Compound; System; Method; Remark; O 1s binding energy (referenced to the vacuum level of the adsorbate-free surface, calibrated to one measured line) [eV]; ΔEB(O 1s) relative to the substrate line [eV]
α-cristobalite SiO2(101) surface with 4.9 single silanol groups per nm²; "surface O atom (bonded to Si; accepting an H bond from N, accepting 2 H bonds from O; 0.3 Å below the adsorbate-free surface's top heavy atom) beside reacted N,N'-dimethyl-2,4-pentanediimine (enamine) (turned into C7H15N2 (with H from the slab, with no bond to the surface)), coverage 0.61 per nm²"; HSE06 ΔSCF on r²SCAN+rVV10 geometries; "its lab check passed, but had no case like this; other products may be lower"; 535.30; -2.65